{"formula": "clean Ru(0001) surface", "case": "band of the umbrella of CH3 bonded to Si (2 modes per cell) at the reacting site after the step SiMe3* → SiMe2* + Me* (earlier: SiMe3(NMe2) dissociates at its bond to NMe2), cell area 1.0 nm²", "xc": "r2SCAN+rVV10", "remark": "not checked against measurements; the product may have lower forms", "infrared intensity I_⊥ (per cell, field perpendicular to the surface plane) [km/mol]": 7.8}
{"formula": "β-Si3N4(0001) with NH2 and NH coverages of 6.0 and 6.0 nm⁻²", "case": "band of the N-H stretch of hydrogen-bonded NH2 bonded to Si (the higher in wavenumber of 2 such; one mode per cell) at the reacting site after the step N-HfCl(NH2)2* + NH3 → N-Hf(NH2)3* + HCl (earlier: HfCl4 binds at N-H and loses Cl as HCl, then NH3 replaces the grafted group's Cl with NH2, releasing HCl (twice)), cell area 1.5 nm²", "xc": "DFT-PBEsol", "remark": "not checked against measurements; the product may have lower forms; rough, from few k-points", "IR band intensity per simulation cell (sum over both field directions parallel to the surface) [km/mol]": 1100}
{"formula": "otherwise hydrogen-saturated 2×1 silicon (001) surface", "case": "band of the antisymmetric Ge-H stretch of GeH3 bonded to Si (2 modes per cell) at the reacting site after the step Ge2H6(g) → GeH3* + GeH3* (at the two atoms of one dimer (bare Si and bare Sn)), cell area 2.4 nm²", "xc": "r2SCAN+rVV10", "remark": "not checked against measurements; the product may have lower forms", "infrared intensity I_⊥ (per cell, field perpendicular to the surface plane) [km/mol]": 17}
{"formula": "clean Mo(110) surface", "case": "band of the bend of CH bonded to two C and Mo (the lower in wavenumber of 2 such; one mode per cell) at the reacting site after the step RuCp2 → Ru(C5H5)* + C5H5*, cell area 1.1 nm²", "xc": "r2SCAN+rVV10", "remark": "not checked against measurements; the product may have lower forms", "infrared intensity I_⊥ (per cell, field perpendicular to the surface plane) [km/mol]": 2.3}
{"formula": "AlN(10-10) fully covered with Al–NH2 and N–H groups (one adsorbate per top-layer Al or N)", "case": "band of the wag of NH2 bonded to Al (mixed with the torsion of NH2 bonded to Al; 5 modes per cell) at the reacting site before the step N-H* + MoO2Cl2 → N-MoO2Cl* + HCl, cell area 0.9 nm²", "xc": "DFT-PBEsol", "remark": "not checked against measurements; less sure, as it couples to atoms that were held", "infrared intensity I_⊥ (per cell, field perpendicular to the surface plane) [km/mol]": 8.0}
{"formula": "hydroxylated α-Al2O3(0001) surface with 15.3 bridging OH groups per nm²", "case": "band of the bend of CH bonded to two C and Ru (mixed with the C-C stretch of CH bonded to two C and Ru; the 2nd highest in wavenumber of 5 such; 2 modes per cell) at the reacting site after the step O-H* + RuCp2 → O-Ru(C5H5)* + CpH, cell area 1.4 nm²", "xc": "rev-vdW-DF2", "remark": "not checked against measurements; the product may have lower forms", "infrared intensity I_⊥ (per cell, field perpendicular to the surface plane) [km/mol]": 2.3}
{"formula": "amorphous InGaZnO4 surface with 6.9 OH groups per nm²", "case": "band of the Ga-O stretch of OH bonded to Ga and W (mixed with the antisymmetric W-F stretch of F bonded to W; Ga-F stretch of F bonded to Ga and W; one mode per cell) at the reacting site before the step O-WF5* + H2O → O-WF4(OH)* + HF (earlier: WF6 binds at O-H and loses F as HF), cell area 1.2 nm²", "xc": "r2SCAN+rVV10", "remark": "not checked against measurements; one small patch, and a learned potential made the glass", "infrared intensity I_⊥ (per cell, field perpendicular to the surface plane) [km/mol]": 3.8}
{"formula": "OH-terminated α-cristobalite SiO2(101) with 4.9 single Si-OH groups per nm²", "case": "band of the Si-O stretch of O bonded to Ru and Si (one mode per cell) at the reacting site before the step O-Ru(C5H5)* + H2O + H2O → O-Ru(OH)* + CpH + H2O (earlier: RuCp2 binds at O-H and loses Cp as CpH), cell area 1.6 nm²", "xc": "DFT-PBEsol", "remark": "not checked against measurements; rough, from few k-points", "IR band intensity per simulation cell (sum over both field directions parallel to the surface) [km/mol]": 38}
{"formula": "Ir(111) with fcc-site O at one-quarter-monolayer coverage in a (2×2) arrangement", "case": "band of the scissor of CH2 bonded to two C (the higher in wavenumber of 2 such; one mode per cell) at the reacting site after the step Ru(EtCp)2 → C14H17Ru* + H* (Ru(EtCp)2 dissociates at a C-H bond of an ethyl's CH3), cell area 1.0 nm²", "xc": "r2SCAN+rVV10", "remark": "not checked against measurements; the product may have lower forms", "infrared intensity I_⊥ (per cell, field perpendicular to the surface plane) [km/mol]": 0.2}
{"formula": "bare W(110)", "case": "band of the C-H stretch of CH bonded to two C and W (mixed with the C-H stretch of CH bonded to two C and two W; 2 modes per cell) at the reacting site after the step RuCp2 → Ru(C5H5)* + C5H5*, 1.1 nm² cell", "xc": "rev-vdW-DF2", "remark": "not checked against measurements; the product may have lower forms", "infrared intensity I_⊥ (per cell, field perpendicular to the surface plane) [km/mol]": 1.3}
{"formula": "Ge(100)-(2×1), with one SH and one H on each dimer, and every SH on the same side of the row", "case": "band of the bend of SH bonded to Ge (one mode per cell) at the reacting site after the step S-H* + MoO2Cl2 → S-MoO2Cl* + HCl, 1.3 nm² cell", "xc": "DFT-PBEsol", "remark": "not checked against measurements; the product may have lower forms; rough, from few k-points", "IR band intensity per simulation cell (sum over both field directions parallel to the surface) [km/mol]": 130}
{"formula": "hydroxylated hexagonal La2O3(0001) with 10.0 × 10¹⁴ OH per cm²", "case": "band of the Hf-O stretch of OH bonded to Hf and La (one mode per cell) at the reacting site after the step O-H* + O-HfCl3* → (O)2HfCl2* + HCl (earlier: HfCl4 binds at O-H and loses Cl as HCl), cell area 1.2 nm²", "xc": "DFT-PBEsol", "remark": "not checked against measurements; one of several forms of this termination; the product may have lower forms", "infrared intensity I_⊥ (per cell, field perpendicular to the surface plane) [km/mol]": 4.7}
{"formula": "bare Rh(111)", "case": "band of the C-C stretch of CH3 bonded to C (2 modes per cell) at the reacting site after the step ZnEt2 → ZnEt* + Et*, 1.0 nm² cell", "xc": "DFT-PBEsol", "remark": "not checked against measurements; the product may have lower forms", "infrared intensity I_⊥ (per cell, field perpendicular to the surface plane) [km/mol]": 4.0}
{"formula": "hydroxyl-covered monoclinic ZrO2(001) with 7.5 bridged OH groups per nm²", "case": "band of the O-H stretch of OH bonded to two Zr (4 modes per cell) at the reacting site before the step O-H* + HfCl4 → O-HfCl3* + HCl, cell area 1.1 nm²", "xc": "DFT-PBEsol", "remark": "not checked against measurements", "infrared intensity I_⊥ (per cell, field perpendicular to the surface plane) [km/mol]": 40}
{"formula": "clean Si0.5Ge0.5(001)-(2×1) surface", "case": "band of the scissor of SiH2 bonded to C and Si (one mode per cell) at the reacting site after the step SiH3CH3(g) → SiH2CH3* + H* (at the two atoms of one dimer (bare Si and bare Si)), cell area 2.5 nm²", "xc": "r2SCAN+rVV10", "remark": "not checked against measurements; the product may have lower forms", "infrared intensity I_⊥ (per cell, field perpendicular to the surface plane) [km/mol]": 1.5}
{"formula": "GaN(10-10), with one NH2 on each top Ga and one H on each top N", "case": "band of the wag of NH2 bonded to Ga (mixed with the rock of NH2 bonded to Ga; the higher in wavenumber of 2 such; one mode per cell) at the reacting site after the step N-H* + HfCl4 → N-HfCl3* + HCl, 1.0 nm² cell", "xc": "rev-vdW-DF2", "remark": "not checked against measurements; the product may have lower forms", "infrared intensity I_⊥ (per cell, field perpendicular to the surface plane) [km/mol]": 1.7}
{"formula": "zincblende ZnS(110) surface with one H2S adsorbed per surface Zn atom and 1/3 of the molecules dissociated to SH + H", "case": "band of the Mo-O stretch of O bonded to Mo (the lower in wavenumber of 2 such; one mode per cell) at the reacting site after the step S-H* + MoO2Cl2 → S-MoO2Cl* + HCl, cell area 1.2 nm²", "xc": "DFT-PBEsol", "remark": "not checked against measurements; the product may have lower forms; rough, from few k-points", "IR band intensity per simulation cell (sum over both field directions parallel to the surface) [km/mol]": 400}